* β-Ga$_2$O$_3$, oxygen–zirconium defect pair (O$_{i}$–Zr$_{Ga}$), charge 0, spin 1/2, on the Ga site with 6 O at a mean 2.00 Å, about C1 symmetry, nucleus: Ga with 5 O at 1.86 to 2.00 Å, 2.0 Å from the atom with the most spin: r2SCAN on HSE06 geometries (remark: this charge is never the stable one) ⁶⁹Ga quadrupole coupling constant 21.1 MHz, net unpaired spin inside the atomic Voronoi polyhedron -0.009 electrons
* wurtzite GaN in P6$_3$mc, hexagonal, manganese–calcium defect pair (Mn$_{Ga}$–Ca$_{Ga}$), charge +1, spin 1, about Cs symmetry, nucleus: Ga with 4 N at 1.91 to 2.02 Å, 3.25 Å from the atom with the most spin, mean of 2 alike: DD-PBE0 on HSE06 geometries ⁶⁹Ga quadrupole coupling constant 31.6 MHz, net unpaired spin inside the atomic Voronoi polyhedron 0.010 electrons